Q: What does HLE16 give for Cs₂TlCl₅ (I4mm) (+1.5% uniaxial strain along [110])?
A: The mean electron effective mass is 1.36 m_e.

Q: What does r2SCAN-L give for WAlO4 (C2/m) (remark: doubtful)?
A: The mean electron effective mass is 3.66 m_e.

Q: What does r2SCAN+D3(BJ) give for C₁₀H₆In₂F₄N₄ (C2/m)?
A: The mean electron effective mass is 1.38 m_e.

Q: What does PBEsol give for Al6AsSb5 (Pmm2)?
A: The mean electron effective mass is 0.18 m_e.

Q: What does rev-vdW-DF2 give for W₄SeTe₇ (Pm) (remark: doubtful)?
A: The mean electron effective mass is 0.46 m_e.

Q: What does TM give for K₂ZrI₄Br₂ (I4/m) (remark: doubtful)?
A: The mean electron effective mass is 1.16 m_e.

Q: What does r2SCAN+rVV10 give for Ag2TiBr6 (R-3) (remark: doubtful)?
A: The mean electron effective mass is 1.58 m_e.

Q: What does r2SCAN+D3(BJ) give for C₁₀H₆F₆N₂O₂ (P1̄) (at 4 GPa)?
A: The mean electron effective mass is 1.76 m_e.

Task: estimate the r2SCAN result for Pb₃P₂Se₆ (P3̄).
Answer: mean electron effective mass 0.40 m_e

Task: estimate the r2SCAN result for chlorotrifluorosilane (Cmc2₁) (at 3 GPa).
Answer: mean electron effective mass 0.54 m_e

Q: What does WC give for BaLuLiTe₃ (P2₁/m)?
A: The mean electron effective mass is 0.37 m_e.

Q: What does LAK give for sodium bismuth titanate (C2/c)?
A: The mean electron effective mass is 2.77 m_e.

Task: estimate the PBEsol result for Sc₂Hg₃Sb₄ (P4̄3m) (+3.6% uniaxial strain along [110], other dimensions held) (remark: doubtful: the gap is so narrow that the bands may be inverted).
Answer: mean electron effective mass 0.09 m_e

Q: What does TASK give for HZO (Pm)?
A: The mean electron effective mass is 1.23 m_e.

Q: What does AM05 give for KCdFBrCl (P1)?
A: The mean electron effective mass is 0.47 m_e.

Q: What does LDA give for Li₂SrGeSe₄ (I4̄2m)?
A: The mean electron effective mass is 0.34 m_e.

Task: estimate the HSE06 result for UCd₂O₅ (C2/c) (remark: doubtful).
Answer: mean electron effective mass 8.56 m_e

Q: What does r2SCAN give for RbAuC₂ (P4₂/mmc)?
A: The mean electron effective mass is 0.32 m_e.

Q: What does HSE06 give for CuAlTe2 (I-42d)?
A: The mean electron effective mass is 0.14 m_e.

Q: What does PBEsol give for PbZnSSe (R3m)?
A: The mean electron effective mass is 0.60 m_e.

Task: estimate the rVV10 result for C₆H₈N₈O₈ (C2/m) (at 6 GPa) (remark: doubtful: the cell isn't fully relaxed).
Answer: mean electron effective mass 1.19 m_e

Q: What does PBEsol give for Ag₂SiS₃ (Cc) (on the lattice of Ag2GeS3)?
A: The mean electron effective mass is 0.18 m_e.

Task: estimate the PBEsol result for Sn₃Ge₂SiN₈ (R3m) (-0.5% uniaxial strain along [1-100]).
Answer: mean electron effective mass 0.21 m_e

Task: estimate the HSE06+D3 result for CaAu₂GeS₂Se₂ (C2) (-1.2% biaxial strain in the (100) plane).
Answer: mean electron effective mass 0.29 m_e

Q: What does r2SCAN give for CaGaAsO (P63mc) (+2.25% shear strain between [0001] and [1-100]) (remark: doubtful)?
A: The mean electron effective mass is 0.29 m_e.

Task: estimate the r2SCAN+D3(BJ) result for SeOI₂ (P2₁/c) (at 1 GPa).
Answer: mean electron effective mass 1.05 m_e

Q: What does TM give for CaReF₆ (R3̄m)?
A: The mean electron effective mass is 4.22 m_e.

Task: estimate the r2SCAN+rVV10 result for LaCrH₆ (R3̄m) (remark: not the ground state).
Answer: mean electron effective mass 0.45 m_e

Q: What does r2SCAN give for HfGa2F8 (C2/m) (remark: doubtful)?
A: The mean electron effective mass is 1.07 m_e.

Task: estimate the HLE17 result for Mg₂CdZnTe₄ (Cm) (-0.5% uniaxial strain along [001]).
Answer: mean electron effective mass 0.19 m_e

Task: estimate the HSE06+D3 result for C₈H₈N₂S₂ (C2/c) (at 3 GPa).
Answer: mean electron effective mass 1.06 m_e

Q: What does WC give for a 2D sheet of lead iodide (-0.5% biaxial strain in its plane)?
A: The mean electron effective mass is 0.25 m_e.